Simulation summary

r2SCAN+rVV10 on rescaled rev-vdW-DF2 geometries predicts that one copper atom incorporated on the scandium sublattice in the outermost plane of the scandium-terminated (010) face of ScSi (axes c < a < b) (remark: the same calculation in rev-vdW-DF2 missed its lab check on pure metals; reference state: run without spin, though it may be magnetic) has a segregation energy E$_{seg}$ with respect to the same type of site at a depth of 4.8 Å (negative if this site is favoured) of -0.86 eV.
r2SCAN-D4//ωB97X-D3(BJ) gives the gas-phase dissociation GaCl(OH2) → GaCl + H2O (remark: not checked against measurements) a bond cleavage energy at 0 K of 0.32 eV.
RPBE//rev-vdW-DF2 gives the reaction Ru(acac)3(g) + 9 O2(g) → Ru(s) + 9 CO2(g) + 6 CO(g) + 21/2 H2(g) (acac: acetylacetonate) (remark: this method missed its lab check, putting depositions too far uphill) a ΔE$_{elec}$ of reaction of -27.98 eV, a ΔG$_{rxn}$ (200 °C, each gas at 1 bar) of -39.99 eV, a ΔG$_{rxn}$ (300 °C, each gas at 1 bar) of -42.02 eV and a ΔG$_{rxn}$ (400 °C, each gas at 1 bar) of -44.08 eV.
ωB97X-D3(BJ) gives gaseous Zr(OEt) (name: ethoxozirconium) a Zr–O interatomic distance of 1.858 Å.
r2SCAN+rVV10 predicts that initially clean Cu(111) after adsorption of 9.1 Br atoms per nm² (0.66 nm² supercell) (remark: a rebuilt layer, which a real surface needn't reach; this method missed its lab check on level shifts) has a work function of 6.52 eV and a work function shift with respect to the unmodified surface of 1.57 eV.
RPBE on rescaled rev-vdW-DF2 geometries gives one In atom filling a monovacancy 4.3 Å beneath the Rh(111) surface (remark: the same calculation in rev-vdW-DF2 missed its lab check on pure metals) a substitutional impurity formation energy (μ_In set by gaseous InH$_{3}$ minus 3/2 H$_{2}$, μ_Rh by bulk solid Rh) of -1.75 eV.
DFT (r2SCAN) predicts that a niobium substitutional on gallium (Nb$_{Ga}$) in ZnGaInO$_{4}$ [P2/m] (row-ordered Ga/Zn, charge state +2) (remark: such values missed their lab check, which had only other elements) has an initial-state chemical shift of the gallium 2p binding energy for one atom 3.3 Å from the centre of the defect, referenced to the perfect lattice of 0.92 eV, an initial-state Zn 2p core-level binding-energy shift relative to the perfect crystal, averaged over 2 atoms 3.3 Å from the defect center of 0.93 eV, an initial-state Ga 2p core-level binding-energy shift relative to the perfect crystal, averaged over 2 atoms 3.4 Å from the defect center of 0.79 eV, an initial-state Zn 2p core-level binding-energy shift relative to the perfect crystal, averaged over 4 atoms 3.4 Å from the defect center of 0.83 eV and an initial-state chemical shift of the indium 3d binding energy for one atom 3.7 Å from the centre of the defect, referenced to the perfect lattice of 0.65 eV.
r2SCAN+rVV10 predicts that a parallel bilayer of WS2 in AbA AbA stacking (at +2% biaxial strain, sites lettered from the bottom, anions in capitals) (remark: not checked against measurements) has a total energy minus that of the AbA BcB stacking sequence of 70.10 meV per unit cell and a vertical distance between the nearest atomic planes of adjacent layers of 3.730 Å.
HSE06-D3(BJ)//r2SCAN+rVV10 predicts that the reaction O-H* + MoOF4 → O-MoOF3* + HF on amorphous Al$_{2}$O$_{3}$ with 7.2×10¹⁴ OH/cm² (surface cell area 1.11 nm²) (remark: r2SCAN+rVV10 missed its lab check on barriers; one patch of a glass that a learned potential made; other bonds change too; the slab has a lower form) has a transition-state energy referenced to the reactants at infinite separation of -1.32 eV.
a collision-limit estimate on ωB97M(2)//PBE0-D3(BJ) predicts that the gas-phase reaction Cu(acnac) → Cu + acnac (acnac: 4-methylamino-3-penten-2-onato) (remark: not checked against measurements) has a log10 of an upper bound on the high-pressure rate constant in s⁻¹ at 200 °C of -22.4, a log10 of an upper bound on the high-pressure rate constant in s⁻¹ at 300 °C of -15.5 and a log10 of an upper bound on the high-pressure rate constant in s⁻¹ at 400 °C of -10.6.
rev-vdW-DF2 predicts that the band of the torsion of OH bonded to Si (one mode per cell) at the reacting site before the step O-HfCl3* + N2H4 → O-HfCl2(NHNH2)* + HCl (earlier: HfCl4 binds at O-H and loses Cl as HCl) on α-cristobalite SiO2(101) with 4.9 single silanols per nm² (1.6 nm² cell) (remark: such values missed their lab check in r2SCAN+rVV10) has a band position (harmonic approximation) of 501 1/cm.
hybrid DFT (HSE06) gives a cobalt substitutional on aluminum (Co$_{Al}$) in Al$_{7}$InN$_{8}$ [Cm] (ordered alloy, Wyckoff position 4b, coordinated by 4 N at an average distance of 1.89 Å) (remark: this method missed its lab check) a highest stable defect charge state of 1 e and a lower end of the stable charge-state range of -1 e.
DFT-PBEsol predicts that polar orthorhombic (Pca21) ZrO$_{2}$ with Cd on 3.12% of the cation sites and compensating vacancies on 1.56% of the O sites (cell relaxed to zero stress, single Zr$_{31}$CdO$_{63}$ SQS, all units switched together through Pbcm, oxygen penetrating the cation planes) (remark: the same calculation in r2SCAN+rVV10 missed its lab check; real films switch at far lower fields) has an intrinsic switching field from the maximum slope of the energy path, forward of 14.9 MV/cm and an intrinsic E$_{c}$ from the steepest slope of the path (backward) of 14.9 MV/cm.
r2SCAN+rVV10 predicts that a vacuum-separated ZrO$_{2}$ (010) slab containing 2 cation planes and constructed from the antipolar orthorhombic structure (space group Pbca) (orientation given in the axes of a 10.1 × 5.3 × 5.1 Å cell, both faces clean) (remark: not checked against measurements; the film left that phase as it relaxed, and what it became depends on the search) has a separation of cation layers 1 and 2 (layer 1 outermost, mean of the two faces) of 2.331 Å.
rev-vdW-DF2 with HSE06 band edges gives a chromium interstitial (Cr$_{i}$) in ceria (CeO$_{2}$) (Δμ$_{i}$ = 0 for all elements, relative to the elemental phases) (remark: a lower state may be missing; not checked against measurements) a defect formation energy E^f for a mid-gap Fermi level of 0.01 eV and a defect charge state q (E$_{F}$ at midgap) of 3 e.
detailed balance with unit sticking on rev-vdW-DF2 gives SiCl$_{4}$ adsorbed on the (111) facet of CoSi$_{2}$ with Si as the terminating layer (remark: this method missed its lab check on binding energies) a log10(k$_{d}$/s⁻¹) for desorption at 200 °C of 12.0, a log10(k$_{d}$/s⁻¹) for desorption at 300 °C of 12.6 and a log10(k$_{d}$/s⁻¹) for desorption at 400 °C of 12.9.
r2SCAN+rVV10 predicts that the reaction SiH2Cl2(g) → SiHCl2* + H* (dissociative adsorption) at two neighbouring top atoms (bare C and bare C) on otherwise H-saturated 4H-SiC(000-1) (0.98 nm² supercell) has a Bader charge of the reacting Si atom at the transition state of 2.70 e and a Bader charge of the reacting H atom at the transition state of -0.47 e.
DFT (r2SCAN) gives Ta [Im-3m] ((111) biaxial tension, equal in-plane strains, zero out-of-plane normal stress) (remark: past the first instability in r2SCAN) a strain energy E$_{s}$ at biaxial strain ε = 8% of 154.7 meV atom⁻¹, a strain energy E$_{s}$ at biaxial strain ε = 10% of 239.2 meV atom⁻¹, a strain energy E$_{s}$ at biaxial strain ε = 12% of 343.9 meV atom⁻¹, a strain energy E$_{s}$ at biaxial strain ε = 14% of 467.0 meV atom⁻¹, a strain energy E$_{s}$ at biaxial strain ε = 16% of 605.5 meV atom⁻¹ and a strain energy E$_{s}$ at biaxial strain ε = 18% of 756.3 meV atom⁻¹.
optB88-vdW//r2SCAN+rVV10 predicts that the reaction N-H* + MoCl5 → N-MoCl4* + HCl at a full inhibitor layer of 2,2,6,6-tetramethyl-3,5-heptanedione (enol) (bound by Hthd + NH2* → C11H19O2* + NH3; 1.7 per nm²) on a-Si$_{3}$N$_{4}$ surface bearing 4.3 NH$_{2}$ groups and 4.3 NH groups per nm² (surface cell area 1.16 nm²) (remark: not checked against measurements; a higher saddle may lie on the way; from a constrained structure, not a true saddle; its edge-sharing tetrahedra may be unusually reactive; its electronic state is in doubt; one patch of a glass that a learned potential made; the slab has a lower form) has an E$_{TS}$ − E$_{IS}$, with the adsorbed state as initial state (IS) of 1.90 eV.
ωB97M-V/SMD//B3LYP-D4 with 12 explicit outer waters gives the aqueous species Sn(C$_{6}$H$_{5}$N$_{3}$)(H$_{2}$O)$_{3}$²⁺ (seesaw, singlet, ligand bound by 1 ring N, protonated at ring N; ligand, in any protonation state: benzotriazole) a total outer-water charge (IAO) of 0.52 e.
ωB97M(2)//PBE0-D3(BJ) predicts that the gas-phase reaction GaMe3(PH3) → GaMe3 + PH3 (remark: this method missed its lab check) has a bond dissociation enthalpy at 298 K of 29.2 kJ mol⁻¹.
ωB97X-D3(BJ) gives gaseous TaO(OMe)2⁻ (singlet, anion of: dimethoxooxotantalum) a center-to-ligand d$_{min}$(Ta–O) of 1.747 Å, a maximum centre-to-ligand Ta–O distance of 1.943 Å, a smallest angle between two Ta–O bonds at the same Ta atom of 116 ° and a largest O–Ta–O bond angle of 129 °.
optB88-vdW//rev-vdW-DF2 gives the elementary step COOH* + * → CO* + OH* on Si-terminated Mo$_{3}$Si(110) (remark: not checked against measurements) a reaction energy E$_{rxn}$, non-interacting separate adsorbates of -1.19 eV.
RPBE//rev-vdW-DF2 predicts that dissociation of adsorbed SiHI$_{2}$ into adsorbed SiHI and an adsorbed I atom on Si-terminated IrSi(011) (axes b < a < c) (remark: not checked against measurements) has a reaction energy E$_{rxn}$, non-interacting separate adsorbates of -0.53 eV.